Na4Au3 in Cmmm, +0.5% biaxial strain in the (001) plane / PBEsol / maximum distance from Au to its first-shell neighbors: 3.075 angstrom / (001) out-of-plane strain: -0.133 %
Li12Au4SO11 in Amm2, +0.75% uniaxial strain along [010] / PBEsol / maximum distance from Au to its first-shell neighbors: 2.238 angstrom / mean transverse strain ε_trans: -0.219 %
AuBiCl4 in Cmmm, No. 65, at p = 1.5 GPa / PBE+D3(BJ) / maximum distance from Au to its first-shell neighbors: 2.609 angstrom / volumetric strain: -5.059 %
Au7Cu in C2/m, +1% biaxial strain in the (100) plane / PBEsol / maximum distance from Au to its first-shell neighbors: 2.950 angstrom / (100) out-of-plane strain: -1.232 %
PdAuAg2 in Pmm2, No. 25, (001)-plane biaxial strain: -2% / PBEsol / maximum distance from Au to its first-shell neighbors: 2.851 angstrom / (001) out-of-plane strain: 2.220 %
AuInCl4 in C2/m, No. 12, at p = 1 GPa / PBE+D3(BJ) / maximum distance from Au to its first-shell neighbors: 2.677 angstrom
LaAu in Cmcm, at 0.5 GPa / PBEsol / maximum distance from Au to its first-shell neighbors: 3.192 angstrom / volumetric strain: -0.674 %
CsAuAgCl3 in Ama2, +3.6% biaxial strain in the (001) plane / PBE / maximum distance from Au to its first-shell neighbors: 2.328 angstrom / (001) out-of-plane strain: -0.651 %